Task: estimate the DFT-r2SCAN result for SrMgNi8Sn4 (space group I422).
Answer: ε2^inter(0.5 eV) 76, ε2^inter(0.75 eV) 41, ε2^inter(1 eV) 35, ε2^inter(1.25 eV) 23, ε2^inter(1.5 eV) 17 and ε2^inter(2 eV) 11

Task: estimate the r2SCAN+rVV10 result for BaSn2Bi (space group Cmcm).
Answer: ε2^inter(3 eV) 15 and ε2^inter(5 eV) 5.6

Q: What does DFT-r2SCAN give for PtZnAl₂ (space group No. 63)?
A: The ε2^inter(3 eV) is 18 and the ε2^inter(5 eV) is 7.8.

Q: What does DFT-r2SCAN give for SrHg₂Sn₂ (space group No. 12)?
A: The ε2^inter(0.5 eV) is 32, the ε2^inter(0.75 eV) is 30, the ε2^inter(1 eV) is 29, the ε2^inter(1.25 eV) is 33, the ε2^inter(1.5 eV) is 35 and the ε2^inter(2 eV) is 26.

Q: What does DFT-r2SCAN give for FeNi₅Al₄ (space group No. 123)?
A: The ε2^inter(0.5 eV) is 48, the ε2^inter(0.75 eV) is 26, the ε2^inter(1 eV) is 22, the ε2^inter(1.25 eV) is 13, the ε2^inter(1.5 eV) is 10 and the ε2^inter(2 eV) is 9.8.

Task: estimate the DFT-r2SCAN result for Rh4Ge3As (space group Pm).
Answer: ε2^inter(0.5 eV) 13, ε2^inter(0.75 eV) 10, ε2^inter(1 eV) 9.4, ε2^inter(1.25 eV) 12, ε2^inter(1.5 eV) 17 and ε2^inter(2 eV) 21

Task: estimate the DFT-r2SCAN result for Co3Rh (space group Pm-3m).
Answer: ε2^inter(3 eV) 15 and ε2^inter(5 eV) 5.5

Task: estimate the DFT-r2SCAN result for ZrRhIr (space group P63/mmc).
Answer: ε2^inter(0.5 eV) 43, ε2^inter(0.75 eV) 28, ε2^inter(1 eV) 22, ε2^inter(1.25 eV) 18, ε2^inter(1.5 eV) 20 and ε2^inter(2 eV) 24

Task: estimate the DFT-r2SCAN result for Zr5RuCu4 (space group P4/mmm).
Answer: ε2^inter(3 eV) 11 and ε2^inter(5 eV) 11

Q: What does DFT-r2SCAN give for HfCoNiSn (space group No. 216)?
A: The ε2^inter(3 eV) is 14 and the ε2^inter(5 eV) is 14.

Task: estimate the DFT-r2SCAN result for SrMg₂AuGe (space group No. 107).
Answer: ε2^inter(0.5 eV) 31, ε2^inter(0.75 eV) 12, ε2^inter(1 eV) 7.8, ε2^inter(1.25 eV) 8.1, ε2^inter(1.5 eV) 12 and ε2^inter(2 eV) 21

Task: estimate the DFT-r2SCAN result for Zr₆Sn₂C (space group No. 225).
Answer: ε2^inter(3 eV) 19 and ε2^inter(5 eV) 12